AlGa3P4 [P-43m, no. 215], substitutional Ba on the Al site (Ba(Al)), an ordered alloy; DFT-r2SCAN; d_min(Ba–P), q = 0 2.83 Å; displacement of Ba from the lattice site in charge state 0 0.81 Å; d_min(Ba–P), q = -1 2.89 Å; displacement of Ba from the lattice site in charge state -1 0.61 Å